{"formula": "cubic Ag (silver)", "sg": "Im-3m", "xc": "PBE", "c11 [GPa]": 92.16, "c12 [GPa]": 97.33, "c44 [GPa]": 60.98, "Γ-point frequency of the computational cell's topmost phonon branch [cm-1]": 165.2}
{"formula": "rhombohedral Hf3Ge3N8", "sg": "R3", "xc": "MACE-MPA-0 (machine-learned potential)", "c11 [GPa]": 161.3, "c12 [GPa]": 101.8, "c13 [GPa]": 110.4, "c33 [GPa]": 212.2, "c44 [GPa]": 27.26}